| Compound | Space group | Case | Theory | Remark | Result |
|---|---|---|---|---|---|
| amorphous SiO2 with 4.1 OH per nm² | - | reaction (O)2Si(SiCl3)Cl* + H2O → (O)2Si(SiCl3)(OH)* + HCl (co-reactant's ligand exchange; following O-H* + Si2Cl6 → O-Si(SiCl3)Cl2* + HCl and then O-H* + O-Si(SiCl3)Cl2* → (O)2Si(SiCl3)Cl* + HCl; the grafted Si is bonded to two O of the surface; SiCl3 = trichlorosilyl), 1.45 nm² cell | transition-state theory on HSE06-D3(BJ)//r2SCAN+rVV10 with a ωB97M-V cluster correction | r2SCAN+rVV10 missed its lab check on barriers; a higher saddle may lie on the way; one patch of a glass that a learned potential made | log10(r/s⁻¹) per free site from the gas at 1 Torr and 100 °C -3.1; log10(r/s⁻¹) per free site from the gas at 1 Torr and 200 °C -2.2; log10(r/s⁻¹) per free site from the gas at 1 Torr and 300 °C -1.6; log10(r/s⁻¹) per free site from the gas at 1 Torr and 400 °C -1.2; log10 surface reaction rate constant (s⁻¹, from the adsorbed state, 100 °C) 1.0; log10 surface reaction rate constant (s⁻¹, from the adsorbed state, 200 °C) 3.1 |
| F-43m GaP containing 7.7×10²⁰ cm⁻³ of Ge_P defects (3.12% of P sites) | - | periodic charge-neutral doping, pristine r2SCAN lattice constants, SOC not included | HSE06 on r2SCAN geometries | not checked against measurements | E_VBM − EF of the pure host at equal hole concentration with a homogeneous compensating background charge 0.223 eV |
| initially clean Al(110) with 6.7 Br atoms added per nm² | - | recoil ejection of AlBr from the surface, AlBr kicked as a unit along the outward surface normal, shared ligands included, bound by 7 Al-Al, 1 Al-Br and 1 Br-Al bonds, Al 2.24 Å below the topmost atom, 0.90 nm² supercell, T = 0 K, one 3.651 eV recoil trajectory | r2SCAN molecular dynamics | - | F_restoring on AlBr at t = 195.98 fs 0.83 eV/Å; F_restoring on AlBr at t = 246.62 fs 0.45 eV/Å; F_restoring on AlBr at t = 305.06 fs 0.11 eV/Å |
| amorphous La2Si2O7 | - | one H2O molecule, at one cell's bottleneck, in a ring of 2 La, 4 Si and 6 O atoms, centred 1.7 Å from the nearest atom of the undisturbed glass, closest contact H to O 1.52 Å | rev-vdW-DF2 on r2SCAN+rVV10 geometries | not checked against measurements; a learned potential made the glass; for the intact gas, which may also react with the glass; a lower path may be missing | activation energy of permeability (peak of the lowest-barrier path across the glass, gas-phase reference) 1.14 eV |
| amorphous InGaZnO4 with 6.9 OH per nm² | - | band of the O-H stretch of OH bonded to Ga (one mode per cell) at the reacting site before the step O-H* + O-SiH2(NEt2)* → (O)2SiH2* + HNEt2 (earlier: SiH2(NEt2)2 binds at O-H and loses NEt2 as HNEt2), 1.2 nm² cell | r2SCAN+rVV10 | not checked against measurements; one small patch, and a learned potential made the glass | infrared intensity per cell for polarization perpendicular to the surface 2.3 km/mol |
| Sn at the Ir(111)/α-quartz SiO2(0001) coincidence interface with O-terminated SiO2 | - | area per solute 0.83 nm², supercell with 13:4 surface cells, rotation angle 13.9°, in-plane strains in SiO2 of -0.4% and -0.4% | DFT (r2SCAN) | not checked against measurements; an idealized interface, with no sites tried inside the SiO2; the partner has distorted | lowest segregation energy, referenced to a substitutional site in bulk Ir (negative values favour segregation) -2.14 eV |
| La_Al at the 180° domain wall parallel to (10-10) in hexagonal wurtzite AlN | - | zigzag IDB*, defect charge 0 e, 1 defect/185 Å² of domain wall, wall constrained to stay flat while moving | r2SCAN on r2SCAN+rVV10 geometries | not checked against measurements | clean-wall barrier for an equal wall area 6.017 eV |
| low-k organosilicate glass (SiCOH) with a 1:3 CH3:Si ratio (Si30C10O55H30 supercell) | - | reaction Si-CH3 + H2S → Si-SH + CH4 of one molecule with one Si-CH3 bond, reaction at the bond whose TS lies lowest of those examined | r2SCAN on r2SCAN+rVV10 geometries | barely checked against measurements; the glass is a bond-switching model; probably about 0.2 eV too low, to judge by coupled cluster on molecules | activation energy relative to the molecule's lowest-energy state next to the bond 2.45 eV |
| wurtzite aluminium nitride | - | B_Al–Li_Al pair, charge -2, atom: Li with 4 N at 2.01 to 2.12 Å, part of the defect | DFT (r2SCAN) | - | ground-state q_Bader(Li) 0.83 e |
| hydroxylated wurtzite ZnO(0001), with 5.6 bridging OH per nm² | - | N atom (in C6H16NSi; bonded to 2 C and Si) of reacted SiH3(NiPr2) (split into C6H16NSi (on O) and H (on Zn)), coverage 0.92 per nm² | r2SCAN ΔSCF on r2SCAN+rVV10 geometries | its lab check passed, but had no case like this; the slab has an unscreened polarization field; the slab's own field lowers the top's lines by roughly 0.2 eV against the substrate's; other products may be lower | EB(N 1s) (adsorbate-free surface E_vac = 0, calibrated to one experimental line) 401.59 eV |
| non-crystalline In–Ga–Zn oxide with [In]:[Ga]:[Zn] = 3:1:1 | - | O atom (neighbours Ga at 1.85 Å (which has 4 O), In at 2.08 Å (6 O), In at 2.14 Å (5 O), In at 2.59 Å (5 O)), non-defective cell, melt-quench realization 8, spectrum broadened by 1 eV, photon energies calibrated using the experimental ZnO peak | r2SCAN with a full core hole | such values missed their lab check; a learned potential made the glass | oxygen K-edge XAS onset (0.25 Mb cross-section threshold) 532.38 eV; centroid energy of the O K-edge absorption spectrum between 528 and 548 eV 538.38 eV; E_peak (O K-edge XAS, peak 1 of 2) 534.1 eV; E_peak (O K-edge XAS, 2nd of 2 peaks) 537.5 eV |
| alpha-Al2O3 | R-3c | La on Al's site next to interstitial Cu, charge 0, spin 1/2, about C1 symmetry, nucleus: O with 4 Al at 1.85 to 1.99 Å, 2.4 Å from the atom with the most spin | r2SCAN on HSE06 geometries | this charge is never the stable one | electric quadrupole interaction constant eQV_zz/h of O-17 2.31 MHz; Voronoi atomic spin population ρ 0.056 electrons |